intermetallic Ag6AuIn in P4/mmm was studied in DFT-r2SCAN, where its density of states at the Fermi energy equals 0.26 per eV per atom. Rb3ThPu2S6 in C2/m was studied in r2SCAN+rVV10, where its density of states at the Fermi energy equals 0.64 per eV per atom. Within DFT-r2SCAN, intermetallic NbRu4Sn3 in I4/mmm is found to have a density of states at the Fermi energy of 0.32 per eV per atom. Within DFT-r2SCAN, Ba3TaNb4O15 in P4/mbm is found to have a density of states at the Fermi energy of 0.083 per eV per atom. Within DFT-r2SCAN, intermetallic CuZn4 in Cm is found to have a density of states at the Fermi energy of 0.22 per eV per atom. Within DFT-r2SCAN, intermetallic SrCa2Zn4 in Immm is found to have a density of states at the Fermi energy of 0.84 per eV per atom. Within DFT-r2SCAN, 4H-Cu in P63/mmc is found to have a density of states at the Fermi energy of 0.30 per eV per atom. Within DFT-r2SCAN, intermetallic Rh2IrGa4 in Cmmm is found to have a density of states at the Fermi energy of 0.38 per eV per atom. Within DFT-r2SCAN, sodium scandium neptunium nitride (Na4ScNp3N8) in C2/m is found to have a density of states at the Fermi energy of 0.037 per eV per atom. Sc2FeSnSi in C2/m was studied in DFT-r2SCAN, where its density of states at the Fermi energy equals 0.48 per eV per atom. Within r2SCAN+U, strontium titanium niobium oxide (Sr2TiNbO6) in C2/m is found to have a density of states at the Fermi energy of 0.23 per eV per atom. intermetallic Sr4AgSn3 in Pmm2 was studied in DFT-r2SCAN, where its density of states at the Fermi energy equals 0.40 per eV per atom.